Computed values

chalcopyrite CuInTe<sub>2</sub> was studied in HSE06+SOC, where its intrinsic Seebeck coefficient at 600 K equals -421 μV/K and its intrinsic Seebeck coefficient at 900 K equals -261 μV/K.
Within r²SCAN+SOC, BiInAl2S6 (space group C2/c) is found to have an electrical conductivity per relaxation time σ/τ of the undoped material at 900 K of 0.00020 ×10¹⁸ per Ω m s.
Within r²SCAN+rVV10, K4ZrTe4 (space group P42/nmc) is found to have a mean K on-site force constant of 23 N/m, a mean Zr on-site force constant of 222 N/m and a mean Te on-site force constant of 72 N/m.
ZnMnCr2O6 (space group R3) was studied in r²SCAN+U, where its Zn phonon band center equals 179 cm-1, its Mn phonon band center equals 344 cm-1, its Cr phonon band center equals 319 cm-1 and its O phonon band center equals 480 cm-1.
Within r²SCAN, CoPS (space group Pca21) is found to have a conduction-band Fröhlich electron–phonon coupling constant of 0.266, a polaron binding energy for electrons of 14 meV, a m*<sub>pol</sub> (electron) of 2.4 m0 and an effective longitudinal optical phonon frequency of 52 meV.
monoclinic BiAs<sub>3</sub>Se<sub>6</sub> (space group P2<sub>1</sub>/m, monoclinic) was studied in r²SCAN and r²SCAN+rVV10, where its ε<sub>s</sub> equals 76.0.
Within r²SCAN, tetragonal LiEuPS<sub>4</sub> (space group I4<sub>1</sub>/acd, tetragonal) is found to have a root-mean-square displacement of lithium along the c axis at 298 K of 0.209 Å, a square root of the mean-square displacement (MSD) of Li along an axis normal to c at 298 K of 0.154 Å, a root-mean-square displacement of europium along the c axis at 298 K of 0.119 Å, a square root of the mean-square displacement (MSD) of Eu along an axis normal to c at 298 K of 0.124 Å, a root-mean-square displacement of phosphorus along the c axis at 298 K of 0.108 Å and a square root of the mean-square displacement (MSD) of P along an axis normal to c at 298 K of 0.104 Å.
Within r²SCAN, LaIrF7 (space group P21/c) is found to have a root-mean-square displacement of La along one axis at 0 K of 0.034 Å, a root-mean-square displacement of Ir along one axis at 0 K of 0.030 Å and a root-mean-square displacement of F along one axis at 0 K of 0.069 Å.
monoclinic BaCa(BO<sub>3</sub>)F (space group Cm, monoclinic) was studied in r²SCAN, where its stiffness matrix element C<sub>46</sub> equals 1.1 GPa.
monoclinic GaTe (space group C2/m) (at 600 K) was studied in r²SCAN+rVV10, where its lattice thermal conductivity equals 2.5 W m-1 K-1, its lattice contribution to thermal conductivity in the isotopically pure limit equals 2.5 W m-1 K-1, its phonon thermal conductivity κ<sub>ph</sub> in grains of size 100 nm equals 1.7 W m-1 K-1, its lattice thermal diffusivity equals 1.9 mm²/s, its heat capacity at constant volume (C<sub>v</sub>) equals 1.35 MJ/(m³ K) and its heat-capacity-weighted anharmonic phonon linewidth as a percentage of frequency equals 2.0.
trigonal MgCd<sub>2</sub>O<sub>3</sub> (space group P-3m1, trigonal) was studied in r²SCAN+SOC (remark: The undoped crystal's own electrons and holes change the coefficient by 10 μV/K or more up to 10¹⁸ per cm³ at 900 K, and the second set's often at heavier doping and lower temperature too. Those values hang on the gap, and on giving electrons and holes the same relaxation time. r2SCAN usually makes a gap too narrow. HSE06 gives these bands a gap of 2.08 eV), where its Seebeck coefficient S (undoped, DOS scattering, 900 K) equals -609 μV/K.
Hole transport in tetragonal Ba<sub>2</sub>TeF<sub>2</sub> (space group I4/mmm, tetragonal) was studied in r²SCAN+SOC, where its Seebeck coefficient (1e+18 cm⁻³ doping, 300 K) equals 548 μV/K, its Seebeck coefficient (1e+19 cm⁻³ doping, 300 K) equals 350 μV/K, its Seebeck coefficient (1e+20 cm⁻³ doping, 300 K) equals 160 μV/K and its Seebeck coefficient (1e+21 cm⁻³ doping, 300 K) equals 99 μV/K.
Within r²SCAN, Zr2Ge (space group P-62m) is found to have a frequency-pressure slope of the highest phonon mode of 2.8 cm-1/GPa, a Grüneisen parameter of the highest-frequency mode of 1.27, a minimum mode Grüneisen parameter γ<sub>min</sub> (ω ≥ 50 cm-1) of 0.7 and a volumetric elastic modulus of 127 GPa.
Within r²SCAN+U, rhombohedral SrBiFeTiO<sub>6</sub> (space group R3, rhombohedral) (remark: without LO-TO splitting) is found to have a highest phonon wavenumber at q = 0 (without LO–TO splitting) of 759 cm-1.
2H-MoSe<sub>2</sub> (space group P6<sub>3</sub>/mmc, hexagonal) (at 300 K) was studied in r²SCAN+rVV10, where its median mean free path Λ of thermal energy carriers equals 120 nm, its median velocity of the phonons responsible for heat conduction equals 2.9 km/s and its median relaxation time τ of the heat carriers equals 30 ps.
Within r²SCAN+U, Fe14O15 (space group P-1) is found to have a u<sub>rms</sub>(Fe) along a at 298 K of 0.074 Å, a r.m.s. amplitude of vibration of iron parallel to the b axis at 298 K of 0.073 Å, a root-mean-square displacement of iron along the c axis at 298 K of 0.074 Å, a u<sub>rms</sub>(O) along a at 298 K of 0.077 Å, a r.m.s. amplitude of vibration of oxygen parallel to the b axis at 298 K of 0.076 Å and a root-mean-square displacement of oxygen along the c axis at 298 K of 0.077 Å.
monoclinic Mg<sub>2</sub>TeSe (space group Cm, monoclinic) was studied in r²SCAN+rVV10 and r²SCAN, where its stiffness matrix element C<sub>11</sub> equals 72.0 GPa, its stiffness matrix element C<sub>12</sub> equals 27.8 GPa, its stiffness matrix element C<sub>13</sub> equals 32.6 GPa, its stiffness matrix element C<sub>22</sub> equals 69.8 GPa, its stiffness matrix element C<sub>23</sub> equals 36.4 GPa and its stiffness matrix element C<sub>33</sub> equals 63.0 GPa.
Within r²SCAN+SOC, CB electrons in orthorhombic ZnGa<sub>2</sub>O<sub>4</sub> (space group Imma, orthorhombic) is found to have a Seebeck coefficient (1e+18 cm⁻³ doping, 300 K) of -318 μV/K, a Seebeck coefficient (1e+19 cm⁻³ doping, 300 K) of -140 μV/K and a Seebeck coefficient (1e+20 cm⁻³ doping, 300 K) of -37 μV/K.
Within r²SCAN and HSE06, triclinic Sr<sub>2</sub>RhRuO<sub>8</sub> (space group P1, triclinic) (remark: signs depend on the cell's orientation) is found to have a piezoelectric coefficient d<sub>31</sub> of -0.6 pC/N, a piezoelectric coefficient d<sub>32</sub> of 1.5 pC/N, a piezoelectric coefficient d<sub>33</sub> of -1.4 pC/N, a piezoelectric coefficient d<sub>34</sub> of -0.2 pC/N, a piezoelectric coefficient d<sub>35</sub> of 0.5 pC/N and a piezoelectric coefficient d<sub>36</sub> of -3.4 pC/N.
Within HSE06+SOC, CB electrons in orthorhombic MgHg<sub>2</sub>S<sub>3</sub> (space group Cmc2<sub>1</sub>, orthorhombic) is found to have a Seebeck coefficient (1e+18 cm⁻³ doping, 300 K) of -272 μV/K, a Seebeck coefficient (1e+19 cm⁻³ doping, 300 K) of -106 μV/K and a Seebeck coefficient (1e+20 cm⁻³ doping, 300 K) of -28 μV/K.
B1 InAs was studied in r²SCAN, where its root-mean-square displacement of In along one axis at 298 K equals 0.117 Å and its root-mean-square displacement of As along one axis at 298 K equals 0.131 Å.
Within r²SCAN, orthorhombic CuRuF<sub>7</sub> (space group Imma, orthorhombic) is found to have a magnetic moment of 0.00 Bohr magnetons per atom.
Electrons in wurtzite CdSe (space group P63mc) was studied in PBEsol on HSE06 bands+SOC, where its total density-of-states effective mass at 300 K equals 0.12 m0, its band-edge effective density of states at T = 300 K equals 0.098 ×10¹⁹ per cm³, its S (model, 1e18 cm⁻³, 300 K) equals -200 μV/K, its calculated maximum power factor S²σ at T = 300 K equals 6.8 μW/(cm K²), its ion-clamped dielectric constant equals 6.30 and its static dielectric constant ε<sub>0</sub> equals 9.7.
rhombohedral BiNiO<sub>3</sub> (space group R3, rhombohedral) was studied in r²SCAN+U and HSE06, where its ω<sub>LO</sub>,max equals 567 cm-1.
rhombohedral Co<sub>5</sub>AlO<sub>8</sub> (space group R-3m, rhombohedral) (at 300 K) was studied in r²SCAN+U, where its median mean free path Λ of thermal energy carriers equals 180 nm, its median velocity of the phonons responsible for heat conduction equals 4.1 km/s and its median relaxation time τ of the heat carriers equals 37 ps.
Within r²SCAN, tetragonal Zn<sub>2</sub>GeS<sub>4</sub> (space group I-42m, tetragonal) is found to have an ω<sub>LO</sub>,max of 412 cm-1.
Within HSE06, cubic La<sub>2</sub>Pt<sub>2</sub>O<sub>7</sub> (space group Fd-3m, cubic) is found to have an ion-clamped dielectric constant of 6.01, a refraction index of 2.45, a refractive index anisotropy (Δn) of 0.000, a below-gap reflectance of 0.177 and an electronic contribution to the polarizability of 21.9 Å³ per formula unit.
Within r²SCAN+SOC, rhombohedral Co<sub>3</sub>InSnS<sub>2</sub> (space group R-3m, rhombohedral) (remark: The undoped crystal's own electrons and holes change the coefficient by 10 μV/K or more up to 10¹⁹ per cm³ at 300 K, up to 10²⁰ at 600 K and up to 10²¹ at 900 K, and the second set's often at heavier doping and lower temperature too. Those values hang on the gap, and on giving electrons and holes the same relaxation time. r2SCAN usually makes a gap too narrow. HSE06 gives these bands a gap of 0.62 eV) is found to have an intrinsic electron or hole concentration at 300 K of 1.9e+18 cm⁻³, an intrinsic electron or hole concentration at 600 K of 5.8e+19 cm⁻³ and an intrinsic electron or hole concentration at 900 K of 2.4e+20 cm⁻³.
Within r²SCAN, BaMn2AsP (space group I4mm) (at 600 K) is found to have a median mean free path Λ of thermal energy carriers of 9.6 nm, a median velocity of the phonons responsible for heat conduction of 1.9 km/s and a median relaxation time τ of the heat carriers of 5.0 ps.
trigonal Na<sub>2</sub>Pt(OH)<sub>6</sub> (space group P-3, trigonal) was studied in r²SCAN+rVV10, where its convex hull distance ΔE<sub>hull</sub> equals 0.0 meV atom⁻¹, its cohesive energy E<sub>c</sub> equals 3.86 eV per atom, its crystallographic density D<sub>x</sub> equals 4.37 g/cm^3 and its ΔH<sub>f</sub> (incl. SOC) equals -1.230 eV per atom.
Within r²SCAN+rVV10, cubic In<sub>7</sub>AlAs<sub>8</sub> (space group F-43m, cubic) is found to have a specific heat (300 K) of 0.264 J/g·K.
Within r²SCAN, hexagonal Ho<sub>3</sub>CuGeS<sub>7</sub> (space group P6<sub>3</sub>, hexagonal) (at 600 K) is found to have a phonon frequency at 50% of cumulative κ<sub>lat</sub> (grain size 100 nm) of 39 cm-1 and a phonon frequency at 90% of cumulative κ<sub>lat</sub> (grain size 100 nm) of 89 cm-1.